Br6InNa2Sb [R3] by r2SCAN meta-GGA => density 3.779 g/cm³, mean distance to the nearest neighbour 2.891 Å, lattice constant a 7.517 Å, lattice constant c 20.53 Å, mean distance from Br to its 4 nearest neighbours 3.019 Å
tungsten triselenide [Imma] by DFT (PBEsol) => density 7.783 g/cm³, mean distance to the nearest neighbour 2.466 Å, lattice constant a 7.003 Å, lattice constant b 8.690 Å, lattice constant c 5.901 Å, mean distance from the Se site to its first shell of neighbours 2.465 Å
Cu4Hg [I4/m] by r2SCAN meta-GGA => density 11.35 g/cm³, mean distance to the nearest neighbour 2.562 Å, lattice constant a 6.007 Å, lattice constant c 3.689 Å, mean distance from the Hg site to its 12 nearest neighbours 2.688 Å
Ba2O6SrZn3 [C2] by r2SCAN meta-GGA => density 5.587 g/cm³, mean distance to the nearest neighbour 2.086 Å, lattice constant a 10.06 Å, lattice constant b 5.838 Å, lattice constant c 6.625 Å, β of the conventional cell 91.38 °